{"formula": "dissociative electron attachment to gas-phase InHBr yielding H⁻ and InBr", "xc": "CCSD(T)//ωB97X-D3(BJ)", "remark": "not checked against measurements", "thermochemical threshold energy at 0 K [eV]": 0.03}
{"formula": "polar dissociation of an isolated AlH(OH) molecule to AlH⁺ and OH⁻ by electron impact", "xc": "PBE0-D3(BJ)//ωB97X-D3(BJ)", "remark": "not checked against measurements", "thermochemical threshold energy at 0 K [eV]": 10.58}